Computed values

According to RPBE on r2SCAN+rVV10 geometries, one Ti atom on defective free-standing monolayer 1H-MoS₂ (a single V_S in the upper face) under 4% biaxial tension (remark: not checked against measurements) has an energy barrier for penetration through the sheet from above, measured from the landing site of 2.94 eV and a through-sheet diffusion barrier from below, starting at the landing site of 1.22 eV. At the rev-vdW-DF2 on r2SCAN+rVV10 geometries level, one Ta atom on free-standing monolayer 1H-MoTe2 with O in place of one Te of the upper face (remark: not checked against measurements; the top is a crossing of two electronic states; the path crosses beside the opening; a trap on the path costs more to leave; from below, a trap on the path costs more to leave) shows an energy barrier for penetration through the sheet from above, measured from the landing site of 4.22 eV and a through-sheet diffusion barrier from below, starting at the landing site of 0.14 eV.